Calculated properties

## amorphous InGaZnO$_4$ cooled from the melt at 3 K/ps, O atom (bonded to 2 In and 1 Zn; 3.49 Å from the defect) at an O vacancy holding one H (charge -1; as H on metal; the missing O was bonded to 2 Ga and 2 Zn; nearest metals Zn at 1.3 Å, Zn at 1.6 Å, Ga at 2.3 Å, In at 2.8 Å and Ga at 3.2 Å)
r2SCAN results
remark: not checked against measurements; a learned potential made the glass; it may ionize in a larger cell; metals trap two of the electrons, and in HSE06 such forms are almost never as stable as charge +1; without the cell's charged background, about 0.2 eV higher per unit of positive charge; with the core hole its sign may differ
initial-state O 1s binding-energy shift (relative to its element's mean in the defect-free film): -0.19 eV
initial-state O 1s binding-energy shift (relative to the same atom without the defect): -0.22 eV